harmonic transition-state theory on rev-vdW-DF2 gives the reaction TiCpCl3* → TiCpCl2* + Cl* on Al-terminated Al3Ti(110) (remark: this method missed its lab check on barriers) a log10(k1/s⁻¹), forward step, T = 200 °C of 9.0, a log10(k1/s⁻¹), forward step, T = 300 °C of 9.5, a log10(k1/s⁻¹), forward step, T = 400 °C of 9.9, a 300 °C reverse rate constant per site at unit coverages, log10(k/s⁻¹) of 2.7 and a log10 of the reactive uptake coefficient per gas-surface collision at T = 300 °C of -0.2.